First-principles data

Task: estimate the r2SCAN+rVV10 result for the etch step (*O)SiF3 + Cl(g) → *O• + SiClF3(g) (Cl• breaking the last Si-O back bond, from the Si side; once the site has reacted with 1 HF) on amorphous SiO₂ film surface carrying 4.1 fluorine atoms per nm² (Si site with initial d(Si–F) = 1.56, 1.56, 1.57 Å and d(Si–O) = 1.60 Å, 1.45 nm² supercell) (remark: not checked against measurements; one patch of a glass that a learned potential made; one site of one small amorphous model; the surface is metastable, as it has a lower form).
Answer: desorption energy of the product molecule 0.47 eV

Task: estimate the one-shot HSE06 on r2SCAN+rVV10 orbitals and geometries result for a free-standing HfO₂ slab (parent phase: antipolar orthorhombic Pbca, orientation: (001), cation layers: 6) (indexed on a 10.0 × 5.2 × 5.0 Å cell, clean surfaces, 1 La substituting for Hf and 1 interstitial H per 52 Å² cell, dopants in the subsurface cation layer) (remark: not checked against measurements; includes a move of the H to the surface).
Answer: solution energy with chemical potentials set by H₂O, hexagonal La₂O₃ and monoclinic HfO₂ -0.544 eV per La

Q: What does binary-encounter-Bethe (BEB) theory on G0W0 levels//ωB97X-D3(BJ) give for gaseous BMe2I (name: iododimethylborane) (remark: not checked against measurements)?
A: The total electron-impact ionization cross section at 70 eV is 13.9 Å², the total electron-impact ionization cross section at 100 eV is 13.0 Å², the total electron-impact ionization cross section at 200 eV is 9.79 Å², the total electron-impact ionization cross section at 500 eV is 5.52 Å² and the total electron-impact ionization cross section at 1000 eV is 3.29 Å².

Q: What does GGA-PBEsol give for HfO₂:Sc (Pca2₁, 6.25% cation-site substitution, 1.56% of O sites vacant for charge balance) ((111) film, +1% biaxial strain, Hf₃₀Sc₂O₆₃ SQS cell, homogeneous polarization switching via the tetragonal phase) (remark: the same calculation in r2SCAN+rVV10 missed its lab check; the tetragonal structure is distorted; real films switch at far lower fields)?
A: The intrinsic Ec from the steepest slope of the path (forward) is 14.6 MV/cm and the ideal coercive field from the steepest point of the switching energy profile, backward is 14.0 MV/cm.

Q: What does HISS give for Ti on Zn's site in zinc-blende ZnS (F-43m) (net spin 0 μB at charge +2 and 1 μB at charge +1)?
A: The configuration coordinate displacement ΔQ for the +2/+1 transition is 2.08 amu^½ Å and the peak atomic displacement for the +2/+1 charge-state pair is 0.10 Å.

Q: What does PBEsol ΔSCF on r2SCAN geometries give for a vacant Mo site next to Cl incorporated on the S sublattice (Va_Mo–Cl_S) in 2H-MoS₂ (2H polytype, at the measured lattice, charge -3, atom: Mo with 5 S at 2.34 to 2.40 Å and 1 Cl at 2.45 Å, 2.5 Å from the defect) (remark: such values missed their lab check, which had only other elements)?
A: The Mo 3d core-level shift relative to the perfect crystal is -1.19 eV.

Q: What does r2SCAN+rVV10 give for a surface Cu atom (bonded to 9 Cu, and to C of the adsorbate; 0.1 Å above the adsorbate-free surface's top heavy atom; one of 3 alike) beside the adsorbed product of the step AlMe3 → AlMe2* + Me* on bare Cu(111) (coverage 1.14 per nm²) (remark: the product may have lower forms)?
A: The shortest Cu-Cu bond distance is 2.51 Å, the max. Cu-Cu bond distance is 2.57 Å and the copper–carbon bond distance to the adsorbate is 2.21 Å.

Q: What does PBE0-D3(BJ)//ωB97X-D3(BJ) give for the homogeneous gas reaction Sn(CH₃)₄ + NH₂ → Sn(CH₂)(CH₃)₃ + NH₃ (abstraction route) (remark: the same calculation in ωB97M-V missed its lab check on activation energies)?
A: The 298 K activation enthalpy for the doublet channel measured from the separated-reactant asymptote is 18.4 kJ mol⁻¹.

Q: What does r2SCAN ΔSCF on r2SCAN+rVV10 geometries give for a Si atom (bonded to 4 O, and to N of the surface) of intact adsorbed Si(OEt)4 on pristine TiN(100) (0.86 nm⁻² coverage) (remark: not checked against measurements)?
A: The initial-state part of the Si 2p3/2 shift (relative to Si bonded to 4 O in gaseous Si(OEt)4, after adding the adsorbate-free surface's work function) is 0.95 eV.

Q: What does optB88-vdW//rev-vdW-DF2 give for the reaction TiCpCl3* + H* → TiCpCl2* + HCl* on Al-terminated γ-TiAl(110) precovered with 6.6 H per nm² (1.37 nm² cell) (remark: the same calculation in rev-vdW-DF2 missed its lab check on clean surfaces' barriers; the layer has a lower arrangement that the search missed; the path's real top is probably higher; only an estimate, as no saddle converged; it binds differently on the clean surface; the clean surface's value is doubtful)?
A: The TS energy shift, covered minus clean surface, gas-referenced is 0.06 eV.

Q: What does PBEsol ΔSCF on r2SCAN+rVV10 geometries give for an O atom (bonded to H and C; donating an H bond to O) of intact adsorbed acetylacetone (enol) on clean Pt(111) (0.94 nm⁻² coverage) (remark: its lab check passed, but had no case like this)?
A: The O 1s BE (vs. EF, one-point calibration to experiment) is 532.19 eV.

Task: estimate the optB86b-vdW on r2SCAN geometries result for Ge migration by the vacancy mechanism in ZrSi2 (Cmcm) (on Si's site, paired with a vacancy of Si, axes c < a < b) (remark: not checked against measurements; activation energies built on it missed their lab check).
Answer: barrier to migration parallel to the (010) plane 1.12 eV, upper-bound activation energy for migration in three dimensions 1.81 eV and E_saddle,max (solute hops) − E_min (solute–vacancy pair) 0.91 eV